Zr3Se2S4 (space group P-1, No. 2), -0.5% biaxial strain parallel to (001); PBEsol; harmonic average of the effective mass of holes over crystal directions 0.666 m₀
Rb2CaH4 (space group I4/mmm, No. 139), -1% biaxial strain parallel to (110); r²SCAN; harmonic average of the effective mass of holes over crystal directions 1.634 m₀; E_strained − E_unstrained 0.699 meV per atom; mean in-plane stress σ_∥ (positive = tensile) -0.443 GPa
K2S3 (space group Cmc21, No. 36); PBEsol; harmonic average of the effective mass of holes over crystal directions 2.148 m₀
moschelite (HgI) (space group I4/mmm), -0.75% uniaxial strain along [100]; LDA (remark: doubtful); harmonic average of the effective mass of holes over crystal directions 0.354 m₀
Hf2TiSnS8 (space group Cm, No. 8), -3% biaxial strain parallel to (100); PBE+D3(BJ); harmonic average of the effective mass of holes over crystal directions 0.401 m₀; E_strained − E_unstrained 20.94 meV per atom; mean in-plane stress σ_∥ (positive = tensile) -5.432 GPa
RbKMnF4 (space group I4mm, No. 107), +3% biaxial (100) strain at constant perpendicular cell length; PBE; harmonic average of the effective mass of holes over crystal directions 1.321 m₀; largest on-site spin moment 4.466 μ_B; mean in-plane stress σ_∥ (positive = tensile) 2.188 GPa
hexagonal BN, pressurized to 1 GPa; r²SCAN+rVV10 (remark: doubtful); harmonic average of the effective mass of holes over crystal directions 0.965 m₀
CdZn2S3 (space group P3m1), -3.6% uniaxial strain along [1-100]; PBE; harmonic average of the effective mass of holes over crystal directions 0.489 m₀; E_strained − E_unstrained 6.551 meV per atom; uniaxial tensile stress (negative in compression) -2.505 GPa
ordered Ge0.5Si2.5N4 (space group Pm, No. 6), -3% biaxial strain parallel to (001); revPBE; harmonic average of the effective mass of holes over crystal directions 1.384 m₀
ordered ZnTe0.75Se0.25 (space group P-43m, No. 215); PBE; harmonic average of the effective mass of holes over crystal directions 0.196 m₀
Tl2Au2SnS4 (space group Ibam, No. 72); PBEsol; harmonic average of the effective mass of holes over crystal directions 0.991 m₀
tetragonal KSbF6 (space group P42/mcm, No. 132), pressurized to 5 GPa; PBEsol; harmonic average of the effective mass of holes over crystal directions 4.746 m₀